Simulation summary

| Compound | Symmetry | Method | Bulk modulus K [GPa] |
|---|---|---|---|
| Ga4Co2Zr3 | C2/m | PBEsol | 138 |
| InMg2N | R-3m | PBEsol | 65 |
| Nb2WSi3Ge3 | C2 | PET-OMAD-S (machine-learned potential) | 169 |
| LaCsTe2 | R-3m | PET-OMat-S+D3(BJ) (machine-learned potential) | 26 |